trigonal RbSc3Ti2N6 (#164) by r²SCAN -> G 108 GPa, Young's modulus of elasticity 270 GPa
rhombohedral La5Nd2O10 (#166) by r²SCAN -> G 46 GPa, Young's modulus of elasticity 124 GPa